HSE06 hybrid DFT run on alpha-quartz silicon dioxide, C substitutional on Si complexed with a H interstitial defect, total magnetization (μB): 1 for q = 0, 0 for q = -1, metastable minimum for q = 0 (remark: one charge is never the lowest (negative U); such values missed their lab check) finished: structural relaxation energy of the q = 0 state from the atomic positions of the q = -1 state = 2.29 eV, HR factor, q = 0, starting at the q = -1 geometry = 20, energy of the effective phonon mode at charge 0, 1D configuration coordinate for the 0/-1 transition = 116 meV, structural relaxation energy of the q = -1 state from the atomic positions of the q = 0 state = 2.99 eV, HR factor, q = -1, starting at the q = 0 geometry = 30, energy of the effective phonon mode at charge -1, 1D configuration coordinate for the 0/-1 transition = 98 meV
r2SCAN + T-matrix and Boltzmann transport run on zinc-blende GeSi (space group F-43m), O on Ge's site, ordered model, charge -1, 1 unpaired electron, O relaxed off the site, like an interstitial beside a vacancy, no free-carrier scattering, 1e20 defects/cm³ (remark: this method missed its lab check on dopants that give free carriers; leaves out scattering by the defect's spin or reorientation; the real, disordered material conducts heat much less well) finished: lattice thermal conductivity at room temperature with defect scattering from the mass difference only = 86.3 W m-1 K-1, phonon thermal conductivity at room temperature with defect-induced force-constant changes but no mass difference = 31.4 W m-1 K-1
r2SCAN+rVV10//rev-vdW-DF2 run on reaction CH3NH* → CH3* + NH* on Al-terminated D0₂₃-ZrAl3(110) (remark: not checked against measurements) finished: Δ_rE for separately adsorbed species = -0.17 eV
CCSD(T)//ωB97X-D3(BJ) run on the gas-phase dissociative electron attachment e⁻ + PGMEA → CH3OCH2C(CH3)OC(O)CH3⁻ (as loosely held pieces) + H, parent molecule: 1-methoxy-2-propyl acetate (remark: not checked against measurements) finished: thermodynamic energy threshold E_thr at 0 K = 2.84 eV
r2SCAN+rVV10 run on a-SiOₓ (x = 1.5, Si44O66 model), one He atom, at one cell's bottleneck, in a ring of 8 Si and 7 O atoms, centred 1.93 Å from the nearest atom of the undisturbed glass, closest contact He to O 2.25 Å (remark: not checked against measurements; the glass is a bond-switching model) finished: gas permeation barrier, taken as the maximum insertion energy along the easiest path through the glass with respect to the free gas = 0.48 eV, percolation barrier for diffusion through the glass, measured from the deepest site = 0.53 eV, zero-point energy correction to the permeation barrier = 0.05 eV
r2SCAN on PBEsol geometries run on Ru (ruthenium metal) (space group No. 194), Pd randomly substituted for Ru, c = 12.0/100 per lattice site finished: g(E_F), electronic density of states per atom at the Fermi level = 0.81 states/(eV atom)
HSE06-D3(BJ)//r2SCAN+rVV10 run on (2×1)-reconstructed Si(100) surface with each dimer atom capped by a single Cl, etch step (*Si)2(*SiCl)SiCl → the surface without it + SiCl2(g) (SiCl2 leaving, with its neighbour's Cl; doped with As; As in place of a subsurface Si, two bonds from the site), cell area 1.18 nm² (remark: r2SCAN+rVV10 missed its lab check on barriers; a state is metallic, and so sensitive to the k-mesh; for the first to leave a perfect terrace; for very heavy doping, and the dopant's effect is uncertain by about 0.1 eV; its electronic state is in doubt; the products lie above the transition state; the saddle covers only part of the step) finished: activation energy = 1.79 eV, overall reaction barrier, taken as the greatest climb from any state to a later one on the energy profile including desorption = 5.12 eV
ωB97X-D3(BJ) run on gaseous SbCl3(OMe2)⁺, doublet, cation of: trichloro(dimethyl ether)antimony finished: q_Hirshfeld(Sb) = 0.65 e, minimum Hirshfeld atomic charge q(Cl) = -0.02 e, most positive Hirshfeld charge on a single Cl atom = -0.01 e, dimethyl ether ligand Hirshfeld charge = 0.38 e, Hirshfeld spin population on the Sb atom = 0.39, lowest Hirshfeld spin population (N_α − N_β) on one Cl atom = 0.08
harmonic transition-state theory on rev-vdW-DF2 run on dissociation of adsorbed Rh(CF3C(O)CC(CF3)O)(CO)2 into adsorbed Rh(CO)2 and adsorbed CF3C(O)CC(CF3)O on Rh(111) (remark: this method missed its lab check on barriers; a ligand is bound by another atom than usual; the saddle has no imaginary mode on a rigid slab; the barrier may be far too high, as the path may not begin at the reactant's lowest pose) finished: log10 of the reverse rate constant in s⁻¹ at 300 °C, per site at unit coverages = 9.9
r2SCAN + one-dimensional multiphonon theory with HSE06 coupling run on β-trisilicon tetranitride (space group No. 176), C substitutional on Si complexed with a Ti substitutional on Si, total magnetization (μB): 1 for q = -1, 0 for q = -2, metastable minimum for q = -2 (remark: it has rearranged away from the named sites; a lower electronic state was found; one vibration describes it poorly; such values missed their lab check badly, and real capture can be far faster) finished: σ_n (direct multiphonon, 300 K, q = -1) = 1.3e-17 cm²
transition-state theory with Eckart tunneling on ωB97M-V//ωB97X-D3(BJ) run on gas-phase proton-transfer reaction W(CH3O)Cl4 + CH3OH → W(CH3O)2Cl3 + HCl (remark: this method missed its lab check on rates; overstated, as the saddle lies below the reactants; strong spin-orbit coupling is left out) finished: log10 of the fraction of collisions leading to reaction at 100 °C (high-pressure limit) = -3.1, log10 of the fraction of collisions leading to reaction at 200 °C (high-pressure limit) = -3.6, log10 of the fraction of collisions leading to reaction at 300 °C (high-pressure limit) = -4.0, log10 of the fraction of collisions leading to reaction at 400 °C (high-pressure limit) = -4.2
r2SCAN meta-GGA run on interstitial O near the interface of SiO2 on the polar faces of 4H-SiC (model 3), 1.0 Å into the amorphous SiO2 from interface 1, the Si face, (0001), of 4H-SiC against SiO2, bonded to 2 Si at charge 0, bonded to 2 Si at charge -2 (remark: one site in one model; shallow levels aren't counted; the defect moves or rebonds away from this site) finished: charge state stable throughout the bandgap of 4H-SiC = 0.00 e
r2SCAN meta-GGA run on Pb2ZrTiO6 (lead zirconate titanate 50/50) (space group No. 160), Ce substitutional on Zr (remark: this charge state isn't settled) finished: distance between Ce and its nearest neighbor O in the -2 charge state = 2.20 angstrom, displacement of Ce from the lattice site in charge state -2 = 0.05 angstrom
HISS run on 4H-carborundum, Al substitutional on Si complexed with a C monovacancy, at the h site of C and the k site of Si, spin moment 1 μB in charge state 0 and 0 μB in charge state -1 (remark: the spin is unsure; this method missed its lab check) finished: (0/1−) defect level above the top of the valence band = 2.84 eV, (0/1−) defect level below the bottom of the conduction band = 0.84 eV
ωB97X-D3(BJ) run on vapor-phase ligand metathesis of Sc(CH3)Br2 with Al(CH3)3 giving Sc(CH3)2Br and Al(CH3)2Br finished: reacting Sc-Br bond length in reactant 1 = 2.44 angstrom, Sc–Br Mayer bond order in the first reactant (reacting bond) = 1.04, Hirshfeld atomic charge on scandium in reactant 1 = 0.67 e, Al–C bond length (reacting bond, second reactant) = 1.96 angstrom, Al–C Mayer bond order in the second reactant (reacting bond) = 1.05, Hirshfeld charge of the aluminum atom in the second reactant = 0.59 e
r2SCAN+rVV10//rev-vdW-DF2 run on HCO adspecies on the Si termination of Mo5Si3(110) (remark: the same calculation in rev-vdW-DF2 missed its lab check) finished: formation energy w.r.t. CH4(g) + H2O(g) + H2(g) = 1.40 eV
TASK run on an N vacancy near the interface of Si3N4 on Si(001), 0.3 Å into the amorphous Si3N4 from interface 1 (remark: one site in one model; one charge is only metastable; a nearby site is lower; a lower state of another sort isn't counted; the carrier is trapped on other atoms nearby; the defect moves or rebonds away from this site; the same calculation in HSE06 missed its lab check) finished: +1/0 trap level above the silicon valence band edge = -0.28 eV
RPBE ΔSCF on r2SCAN+rVV10 geometries run on Mo(110), with half a layer of O in threefold hollows (2×1), C atom (in C3H7O; bonded to H, O and 2 C) of reacted Ti(OiPr)4 (split into C9H21O3Ti (on Mo and O) and C3H7O (on Mo)), coverage 0.55 per nm² (remark: its lab check passed, but had no case like this; other products may be lower) finished: binding energy of the C 1s photoemission line (zero at the Fermi level, calibrated using one measured line) = 286.15 eV
B3LYP-D4/C-PCM run on second transition state in the aqueous cleavage of the Si-O bond of Si(OH)F2-OH by F⁻ with NH4⁺, 3 further explicit waters, etchant at 1 mol/L, its parts already together, associative path; at this point: 2 H transfers finished: interatomic distance r(Si-O) for the bond to the departing group = 1.703 angstrom, imaginary frequency (absolute value) = 518 1/cm
r2SCAN+rVV10 on rescaled r2SCAN geometries run on TiC (space group Fm-3m), interstitial P, P takes a site of C and pushes that atom out, under 1 bar each of PH3 and H2, if no compound forms (remark: not checked against measurements; the lowest interstitial has a host atom off its site, which may take a high barrier to reach; in the undisturbed crystal it would dissolve less, bind to vacancies more strongly and perhaps move faster) finished: log10 of the phosphorus solubility (atoms per host atom) at 100 °C = -53.0, log10 of the phosphorus solubility (atoms per host atom) at 400 °C = -28.7, log10 of the phosphorus solubility (atoms per host atom) at 800 °C = -17.3
optB88-vdW//rev-vdW-DF2 run on SiH2I2* → SiH2I* + I* over Si-terminated tetragonal MoSi2(112) in the presence of 2.4 (CH3)3CN per nm², supercell area of 1.65 nm² (remark: the same calculation in rev-vdW-DF2 missed its lab check on clean surfaces' barriers; the clean surface's cell may differ in width) finished: ΔΔE_TS (covered − clean, each vs. gas phase) = 0.43 eV
DFT-LDA run on hexagonal wurtzite GaN with 4.17% anion-site As doping, no external stress, supercell composition Ga48N46As2 (remark: not checked against measurements) finished: v_L along c at constant D = 7.93 km/s
PBEsol ΔSCF on r2SCAN+rVV10 geometries run on bare zinc-blende ZnS(110), Cl atom (in Cl3Si; bonded to Si, and to Zn of the surface) of reacted SiCl4 (split into Cl3Si (on S and Zn) and Cl (on Zn)), adsorbate coverage of 0.82 per nm² (remark: its lab check passed, but had no case like this; other products may be lower) finished: Cl 2p3/2 binding energy (referenced to the vacuum level of the adsorbate-free surface, calibrated to one measured line) = 205.17 eV
HSE06 on r2SCAN geometries run on amorphous multicomponent oxide with In, Ga and Zn cations in a mole ratio of 2:1:3, O atom (bonded to 1 In and 3 Zn; 3.41 Å from the defect) at an O vacancy (charge +2; the missing O was bonded to 2 In and 1 Zn; nearest metals Zn at 2.1 Å, In at 2.4 Å, In at 2.8 Å, Zn at 3.1 Å and Zn at 3.1 Å) (remark: such values missed their lab check; a learned potential made the glass; includes a lasting rearrangement of the glass) finished: electric quadrupole coupling constant C_Q of the O-17 nucleus = 3.79 MHz
r2SCAN ΔSCF on HSE06 geometries run on monoclinic HfO2(001) on amorphous SiO2, O atom (bonded to 2 Si at 1.61 to 1.67 Å with an angle of 131°; 3.4 Å from the defect's centre; 2.7 Å into the amorphous SiO2 from the interface) at an O vacancy with added 2 F (charge 0; 0.1 Å into the amorphous SiO2 from the interface) in a stack (remark: atoms' shifts narrowly missed their lab check; one small model of the interface; atoms move off their sites) finished: O 1s core-level shift (CLS) referenced to the same atom in the defect-free cell = -0.03 eV
a collision-limit estimate on ωB97M-V//PBE0-D3(BJ) run on gas-phase reaction [Y(NMe2)3]2 → 2 Y(NMe2)3 (remark: not checked against measurements) finished: upper bound on log10(k∞/s⁻¹) at 200 °C = -8.7, upper bound on log10(k∞/s⁻¹) at 300 °C = -3.8, upper bound on log10(k∞/s⁻¹) at 400 °C = -0.5
r2SCAN+rVV10 run on a free-standing (-111) film of 6 cation layers cut from monoclinic (P21/c) ZrO2, with 2 H2O taken up on each face, doped with 2 N for O and 1 O vacancy per 44 Å² cell, dopants in the outermost cation layer (remark: this method missed its lab check) finished: segregation energy relative to the middle of the film (negative if favorable) = -2.064 eV per N
harmonic transition-state theory on optB88-vdW//rev-vdW-DF2 run on cleavage of CH3OH* into CH2OH* and H* on the Al/Cu-terminated (101) surface of θ-phase CuAl2 (remark: the same calculation in rev-vdW-DF2 missed its lab check on barriers) finished: log₁₀ of the forward rate constant k_f (s⁻¹) at 200 °C = -5.7, log₁₀ of the forward rate constant k_f (s⁻¹) at 300 °C = -2.5, log₁₀ of the forward rate constant k_f (s⁻¹) at 400 °C = -0.3, log10 of the reverse rate constant in s⁻¹ at 300 °C, per site at unit coverages = -0.3, log10 of the reactive sticking coefficient at 300 °C = -12.5
r2SCAN meta-GGA run on heavily titanium-doped GaN (P63mc, 6.25% of the gallium replaced, 2.7×10²¹ dopant atoms/cm³), neutral dopants repeated periodically, r2SCAN lattice constants of the undoped host, site symmetry m (C_s), SOC neglected (remark: not checked against measurements; another form is close in energy, and other methods may prefer it; the band is ill-defined, so it's taken as rigid; dopant states pin the Fermi level, so the carrier count is an estimate) finished: Fermi energy measured from the bottom of the conduction band = 0.644 eV
HSE06-D3(BJ)//r2SCAN+rVV10 run on 6-fold site of α-AlF3(01-12), reaction Al(CH3CN)* + CH3CN(g) → Al(CH3CN)2* at a top Al atom (originally bonded to 6 F), 1.92 nm² supercell (remark: not checked against measurements; a state may be metastable) finished: ΔE_uptake of the ligand = 0.17 eV
r2SCAN meta-GGA run on amorphous In-Ga-Zn oxide (In:Ga:Zn = 1:3:6), O atom (bonded to 1 In, 1 Ga and 1 Zn; 4.00 Å from the defect) at an O vacancy holding two H (charge 0; as two H on metals; the missing O was bonded to 1 Ga and 3 Zn; nearest metals Ga at 1.6 Å, Zn at 2.1 Å, Zn at 2.2 Å, Zn at 2.7 Å and Zn at 3.4 Å) (remark: not checked against measurements; a learned potential made the glass; with the core hole its sign may differ) finished: O 1s binding energy shift without final-state effects, relative to the O average in the defect-free film = -0.20 eV, defect-induced initial-state shift in the O 1s binding energy of the same atom = -0.05 eV
r2SCAN with HSE06 band edges run on zircon (ZrSiO4), Ge substitutional on Zr (remark: a further charge may be stable) finished: highest thermodynamically stable charge state = 2 e, minimum stable charge q_min = -2 e